We ran LDA on r²SCAN+rVV10 geometries on a self-standing CeO₂(100) film of 6 cationic layers derived from the bulk Fm-3m fluorite structure (adsorbate density 2 H₂O/29 Å² on each face) (remark: not checked against measurements) and found that its energy relative to the bulk cubic (fluorite, Fm-3m) phase and free H2O at 0 K is -85.4 meV per cation.